First-principles data

Compound; Space group; Case; Theory; Remark; Result
Au2AgCuIn2; C2; -; hybrid DFT (HSE06); without LO-TO splitting; highest-frequency Γ mode without LO–TO splitting 205 cm-1
sodium indium selenide NaInSe2; P-3m1, #164; biaxially strained by -3% in the (0001) plane, cell otherwise fixed; r²SCAN+rVV10; -; theoretical min. direct gap 2.015 eV
ordered Mg0.25Cd0.75S0.75Se0.25; P3m1, #156; biaxially strained by +2.4% in the (0001) plane, cell otherwise fixed; r²SCAN+D4; -; "mean electronic dielectric constant ε∞ 5.164; directionally averaged long-wavelength refractive index 2.272"
Pb2Ge3C; Imm2, #44; -; DFT (r2SCAN); -; E_form 0.5 eV atom⁻¹
FeIrNi; I4mm; -; DFT (LDA); -; theoretical band-gap energy 0.0 eV
HgNaSbO4; I-4, #82; -; GAM; -; me* 0.39 m₀
BiCa3BrCl2; P4/mmm, #123; -; hybrid DFT (HSE06); -; me* 0.41 m₀
zinc mercury sulfide Zn2HgS3; I2_12_12_1, #24; -; DFT-PBEsol; -; theoretical min. direct gap 0.693 eV